Computed values

Task: estimate the DFT (r2SCAN) result for Cs2BaCu2H6 (cesium barium copper hydride) [C2/m].
Answer: atomic volume 21 Å³ per atom

Q: What does DFT (r2SCAN) give for VCo5Ni6 [Immm]?
A: The atomic volume is 11 Å³ per atom.